Computed values

Q: What does r2SCAN+U give for CuNiHfO₄ (P2/c)?
A: The average volume per atom is 10.8 Å3/atom.

Task: estimate the r2SCAN+rVV10 result for Sc3AsSe6 (P63/mcm).
Answer: mass per unit volume 4.61 g/cm³, energy relative to the most stable decomposition products 117 meV/atom and cohesion energy 4.59 eV atom⁻¹

Task: estimate the r²SCAN result for TiTa2Mn (F-43m).
Answer: rigidity modulus 64 GPa and modulus of elasticity in tension 166 GPa

Q: What does r²SCAN give for Ti₃Ta₃Mn₆Ge₅Si (Pm)?
A: The rigidity modulus is 89 GPa and the modulus of elasticity in tension is 222 GPa.

Q: What does r²SCAN give for Sr3Tc4O12 (R-3m)?
A: The maximum magnetic moment on an individual atom is 1.19 μ_B, the μ0M is 0.00 T and the Fermi-level spin polarization magnitude is 0.00 %.

Q: What does r2SCAN+U give for La₂MgMnO₆ (R3̄)?
A: The formation energy from the elements is -3.20 eV atom⁻¹.

Task: estimate the r2SCAN+rVV10 result for LaBiSnS5 (Pnnm).
Answer: mass per unit volume 5.78 g/cm³, energy relative to the most stable decomposition products 38 meV/atom and cohesion energy 4.32 eV atom⁻¹

Q: What does HSE06 give for Cs₄SnGe₈ (Cm)?
A: The computed E_gap is 2.14 eV.